At the r2SCAN level, a Zn atom (bonded to 5 O; 3.93 Å from the defect) at an O vacancy (charge 0; the missing O was bonded to 3 Ga; nearest metals Ga at 1.6 Å, Ga at 1.7 Å, Ga at 2.4 Å, Ga at 2.8 Å and Ga at 3.2 Å) in amorphous oxide with a metal composition of In:Ga:Zn = 1:4:1 (remark: not checked against measurements; a learned potential made the glass; with the core hole its sign may differ) shows a ΔE<sub>B</sub>(Zn 1s, initial state) with respect to the pristine-film Zn average of -0.37 eV and an initial-state contribution to the Zn 1s binding energy shift, referenced to the same atom with no defect present of 0.02 eV.

At the r2SCAN level, a Zn atom (bonded to 4 O; 3.37 Å from the defect) at an O vacancy holding one H (charge -1; as H on metal; the missing O was bonded to 1 In and 3 Zn; nearest metals Zn at 1.8 Å, Zn at 2.1 Å, In at 2.2 Å, Zn at 2.4 Å and Zn at 3.3 Å) in amorphous In-Zn-O with In:Zn = 1:1 (remark: not checked against measurements; a learned potential made the glass; it may ionize in a larger cell; metals trap two of the electrons, and in HSE06 such forms are almost never as stable as charge +1; without the cell's charged background, about 0.2 eV higher per unit of positive charge; with the core hole its sign may differ) shows a ΔE<sub>B</sub>(Zn 1s, initial state) with respect to the pristine-film Zn average of -0.53 eV and an initial-state contribution to the Zn 1s binding energy shift, referenced to the same atom with no defect present of -0.03 eV.

According to r2SCAN, a Zn atom (bonded to 4 O; 3.88 Å from the defect) at an O vacancy (charge +2; the missing O was bonded to 2 In and 2 Zn; nearest metals Zn at 2.4 Å, In at 2.4 Å, In at 2.4 Å, Zn at 2.9 Å and Zn at 3.4 Å) in amorphous oxide with a metal composition of In:Ga:Zn = 1:1:4 (remark: not checked against measurements; a learned potential made the glass; without the cell's charged background, about 0.2 eV higher per unit of positive charge; with the core hole its sign may differ) has a ΔE<sub>B</sub>(Zn 1s, initial state) with respect to the pristine-film Zn average of 0.30 eV and an initial-state contribution to the Zn 1s binding energy shift, referenced to the same atom with no defect present of 0.19 eV.

According to r2SCAN, a Zn atom (with a share of the trapped electrons; neighbours O at 1.90, 1.95 and 2.03 Å; nearest metal Zn at 2.58 Å; 2.61 Å from the defect) at an O vacancy holding one H (charge -1; as H on metal; the missing O was bonded to 2 Ga and 2 Zn; nearest metals Ga at 1.8 Å, Ga at 2.2 Å, Zn at 2.4 Å, Zn at 2.6 Å and Zn at 2.9 Å) in amorphous In-Ga-Zn oxide (In:Ga:Zn = 1:3:6) (remark: not checked against measurements; a learned potential made the glass; metals trap two of the electrons, and in HSE06 such forms are almost never as stable as charge +1; without the cell's charged background, about 0.2 eV higher per unit of positive charge; with the core hole its sign may differ) has a ΔE<sub>B</sub>(Zn 1s, initial state) with respect to the pristine-film Zn average of 0.43 eV and an initial-state contribution to the Zn 1s binding energy shift, referenced to the same atom with no defect present of 0.61 eV.

At the r2SCAN level, a Zn atom (bonded to 4 O; to 5 O without the defect; 1.85 Å from the defect) at an O vacancy (charge 0; the missing O was bonded to 2 In, 1 Ga and 1 Zn; nearest metals Zn at 1.8 Å, Ga at 1.9 Å, In at 2.6 Å, In at 2.6 Å and Ga at 3.3 Å) in low-density a-InGaZnO<sub>4</sub> (ρ = 4.75 g/cm³) (remark: not checked against measurements; a learned potential made the glass; with the core hole its sign may differ) shows a ΔE<sub>B</sub>(Zn 1s, initial state) with respect to the pristine-film Zn average of 0.35 eV and an initial-state contribution to the Zn 1s binding energy shift, referenced to the same atom with no defect present of 0.63 eV.

According to r2SCAN, a Zn atom (bonded to 4 O; 3.58 Å from the defect) at interstitial H (charge -1; as a hydroxyl; nearest metals Ga at 2.3 Å, In at 2.7 Å, In at 2.7 Å, Zn at 3.1 Å and In at 3.2 Å) in amorphous oxide with a metal composition of In:Ga:Zn = 3:1:2 (remark: not checked against measurements; a learned potential made the glass; metals trap two of the electrons, and in HSE06 such forms are almost never as stable as charge +1; includes a lasting rearrangement of the glass; without the cell's charged background, about 0.2 eV higher per unit of positive charge; with the core hole its sign may differ) has a ΔE<sub>B</sub>(Zn 1s, initial state) with respect to the pristine-film Zn average of 0.10 eV and an initial-state contribution to the Zn 1s binding energy shift, referenced to the same atom with no defect present of -0.11 eV.

At the r2SCAN level, a Zn atom (bonded to 5 O; to 4 O without the defect; 3.00 Å from the defect) at an O vacancy holding one H (charge -1; as H on metal; the missing O was bonded to 3 In and 1 Zn; nearest metals Ga at 1.6 Å, In at 1.7 Å, In at 2.4 Å, Zn at 3.0 Å and In at 3.6 Å) in amorphous oxide with a metal composition of In:Ga:Zn = 2:1:1 (remark: not checked against measurements; a learned potential made the glass; metals trap two of the electrons, and in HSE06 such forms are almost never as stable as charge +1; without the cell's charged background, about 0.2 eV higher per unit of positive charge; with the core hole its sign may differ) shows a ΔE<sub>B</sub>(Zn 1s, initial state) with respect to the pristine-film Zn average of -0.43 eV and an initial-state contribution to the Zn 1s binding energy shift, referenced to the same atom with no defect present of -0.26 eV.

According to r2SCAN, a Zn atom (bonded to 4 O; 3.39 Å from the defect) at interstitial H (charge -1; as a hydroxyl; nearest metals Zn at 2.4 Å, Zn at 2.4 Å, In at 2.7 Å, In at 2.7 Å and Ga at 2.7 Å) in amorphous oxide with a metal composition of In:Ga:Zn = 5:1:3 (remark: not checked against measurements; a learned potential made the glass; it may ionize in a larger cell; metals trap two of the electrons, and in HSE06 such forms are almost never as stable as charge +1; without the cell's charged background, about 0.2 eV higher per unit of positive charge; with the core hole its sign may differ) has a ΔE<sub>B</sub>(Zn 1s, initial state) with respect to the pristine-film Zn average of 0.37 eV and an initial-state contribution to the Zn 1s binding energy shift, referenced to the same atom with no defect present of 0.18 eV.

According to r2SCAN, a Zn atom (bonded to 5 O; to 4 O without the defect; 4.00 Å from the defect) at an O vacancy holding one H (charge -1; as H on metal; the missing O was bonded to 2 In and 2 Ga; nearest metals In at 2.0 Å, In at 2.3 Å, Ga at 2.3 Å, Ga at 2.3 Å and In at 2.9 Å) in amorphous oxide with a metal composition of In:Ga:Zn = 3:2:1 (remark: not checked against measurements; a learned potential made the glass; it may ionize in a larger cell; metals trap two of the electrons, and in HSE06 such forms are almost never as stable as charge +1; without the cell's charged background, about 0.2 eV higher per unit of positive charge; with the core hole its sign may differ) has a ΔE<sub>B</sub>(Zn 1s, initial state) with respect to the pristine-film Zn average of 0.12 eV and an initial-state contribution to the Zn 1s binding energy shift, referenced to the same atom with no defect present of -0.24 eV.

According to r2SCAN, a Zn atom (bonded to 4 O; 2.48 Å from the defect) at interstitial H (charge -1; as a hydroxyl; nearest metals Zn at 2.4 Å, Zn at 2.5 Å, Zn at 2.5 Å, Ga at 2.7 Å and In at 2.8 Å) in amorphous oxide with a metal composition of In:Ga:Zn = 5:1:6 (remark: not checked against measurements; a learned potential made the glass; it may ionize in a larger cell; metals trap two of the electrons, and in HSE06 such forms are almost never as stable as charge +1; includes a lasting rearrangement of the glass; without the cell's charged background, about 0.2 eV higher per unit of positive charge; with the core hole its sign may differ) has a ΔE<sub>B</sub>(Zn 1s, initial state) with respect to the pristine-film Zn average of 0.28 eV and an initial-state contribution to the Zn 1s binding energy shift, referenced to the same atom with no defect present of 0.14 eV.

At the r2SCAN level, a Zn atom (bonded to 4 O and 1 H; to 5 O without the defect; 2.06 Å from the defect) at an O vacancy holding one H (charge +1; as H on metal; the missing O was bonded to 2 In and 2 Zn; nearest metals Zn at 2.0 Å, Zn at 2.1 Å, In at 2.1 Å, In at 2.4 Å and Zn at 3.4 Å) in amorphous In-Zn-O with In:Zn = 1:2 (remark: not checked against measurements; a learned potential made the glass; without the cell's charged background, about 0.2 eV higher per unit of positive charge; with the core hole its sign may differ) shows a ΔE<sub>B</sub>(Zn 1s, initial state) with respect to the pristine-film Zn average of 0.05 eV and an initial-state contribution to the Zn 1s binding energy shift, referenced to the same atom with no defect present of 0.76 eV.

At the r2SCAN level, a Zn atom (bonded to 4 O; 3.56 Å from the defect) at an O vacancy (charge +2; the missing O was bonded to 1 In and 3 Zn; nearest metals Zn at 1.9 Å, In at 2.6 Å, Zn at 2.7 Å, Zn at 2.7 Å and Zn at 3.1 Å) in amorphous In-Zn-O with In:Zn = 1:3 (remark: not checked against measurements; a learned potential made the glass; without the cell's charged background, about 0.2 eV higher per unit of positive charge; with the core hole its sign may differ) shows a ΔE<sub>B</sub>(Zn 1s, initial state) with respect to the pristine-film Zn average of -0.07 eV and an initial-state contribution to the Zn 1s binding energy shift, referenced to the same atom with no defect present of 0.08 eV.

According to r2SCAN, a Zn atom (bonded to 4 O; 3.23 Å from the defect) at an O vacancy (charge 0; the missing O was bonded to 1 In, 1 Ga and 1 Zn; nearest metals Ga at 1.4 Å, In at 1.8 Å, Zn at 2.4 Å, Zn at 3.2 Å and Zn at 3.3 Å) in amorphous oxide with a metal composition of In:Ga:Zn = 1:1:2 (remark: not checked against measurements; a learned potential made the glass; with the core hole its sign may differ) has a ΔE<sub>B</sub>(Zn 1s, initial state) with respect to the pristine-film Zn average of 0.15 eV and an initial-state contribution to the Zn 1s binding energy shift, referenced to the same atom with no defect present of -0.07 eV.

According to r2SCAN, a Zn atom (bonded to 5 O; to 4 O without the defect; 2.43 Å from the defect) at interstitial H (charge -1; as a hydroxyl; nearest metals Zn at 2.4 Å, Zn at 2.4 Å, Zn at 2.6 Å, In at 2.9 Å and In at 3.0 Å) in amorphous In-Ga-Zn oxide (In:Ga:Zn = 2:1:2) (remark: not checked against measurements; a learned potential made the glass; it may ionize in a larger cell; metals trap two of the electrons, and in HSE06 such forms are almost never as stable as charge +1; includes a lasting rearrangement of the glass; without the cell's charged background, about 0.2 eV higher per unit of positive charge; with the core hole its sign may differ) has a ΔE<sub>B</sub>(Zn 1s, initial state) with respect to the pristine-film Zn average of -0.33 eV and an initial-state contribution to the Zn 1s binding energy shift, referenced to the same atom with no defect present of -0.38 eV.

At the r2SCAN level, a Zn atom (bonded to 5 O; to 6 O without the defect; 2.62 Å from the defect) at an O vacancy (charge 0; the missing O was bonded to 1 In, 1 Ga and 2 Zn; nearest metals Ga at 1.7 Å, In at 1.9 Å, Zn at 2.0 Å, Zn at 2.6 Å and Ga at 2.8 Å) in amorphous In-Ga-Zn oxide (In:Ga:Zn = 2:1:3) (remark: not checked against measurements; a learned potential made the glass; it may ionize in a larger cell; with the core hole its sign may differ) shows a ΔE<sub>B</sub>(Zn 1s, initial state) with respect to the pristine-film Zn average of -0.31 eV and an initial-state contribution to the Zn 1s binding energy shift, referenced to the same atom with no defect present of 0.16 eV.

At the r2SCAN level, a Zn atom (bonded to 4 O; 3.20 Å from the defect) at interstitial H (charge -1; as H on metal; nearest metals Zn at 1.6 Å, Zn at 1.8 Å, Zn at 2.8 Å, Zn at 3.2 Å and Ga at 3.3 Å) in amorphous Ga-Zn oxide (Ga:Zn = 1:2) (remark: not checked against measurements; a learned potential made the glass; usually not the lowest form at this charge; includes a lasting rearrangement of the glass; without the cell's charged background, about 0.2 eV higher per unit of positive charge; with the core hole its sign may differ) shows a ΔE<sub>B</sub>(Zn 1s, initial state) with respect to the pristine-film Zn average of 0.03 eV and an initial-state contribution to the Zn 1s binding energy shift, referenced to the same atom with no defect present of -0.37 eV.

At the r2SCAN level, a Zn atom (bonded to 4 O; 3.61 Å from the defect) at interstitial H (charge -1; as a hydroxyl; nearest metals Ga at 2.3 Å, Zn at 2.5 Å, Zn at 2.8 Å, Zn at 2.9 Å and Zn at 3.0 Å) in amorphous Ga-Zn-O with Ga:Zn = 1:1 (remark: not checked against measurements; a learned potential made the glass; metals trap two of the electrons, and in HSE06 such forms are almost never as stable as charge +1; includes a lasting rearrangement of the glass; without the cell's charged background, about 0.2 eV higher per unit of positive charge; with the core hole its sign may differ) shows a ΔE<sub>B</sub>(Zn 1s, initial state) with respect to the pristine-film Zn average of -0.10 eV and an initial-state contribution to the Zn 1s binding energy shift, referenced to the same atom with no defect present of 0.22 eV.

At the r2SCAN level, a Zn atom (bonded to 4 O; 3.67 Å from the defect) at an O vacancy holding one H (charge +1; as H on metal; the missing O was bonded to 4 Zn; nearest metals Zn at 1.7 Å, Zn at 2.1 Å, Zn at 2.8 Å, Zn at 3.2 Å and Zn at 3.6 Å) in amorphous Ga-Zn-O with Ga:Zn = 1:5 (remark: not checked against measurements; a learned potential made the glass; includes a lasting rearrangement of the glass; without the cell's charged background, about 0.2 eV higher per unit of positive charge; with the core hole its sign may differ) shows a ΔE<sub>B</sub>(Zn 1s, initial state) with respect to the pristine-film Zn average of -0.15 eV and an initial-state contribution to the Zn 1s binding energy shift, referenced to the same atom with no defect present of -0.04 eV.

At the r2SCAN level, a Zn atom (bonded to 4 O; 2.81 Å from the defect) at interstitial H (charge +1; as a hydroxyl; nearest metals Ga at 2.4 Å, Ga at 2.5 Å, Zn at 2.8 Å, Zn at 2.9 Å and Zn at 3.3 Å) in amorphous Ga-Zn-O with Ga:Zn = 2:1 (remark: not checked against measurements; a learned potential made the glass; includes a lasting rearrangement of the glass; without the cell's charged background, about 0.2 eV higher per unit of positive charge; with the core hole its sign may differ) shows a ΔE<sub>B</sub>(Zn 1s, initial state) with respect to the pristine-film Zn average of 0.37 eV and an initial-state contribution to the Zn 1s binding energy shift, referenced to the same atom with no defect present of 0.38 eV.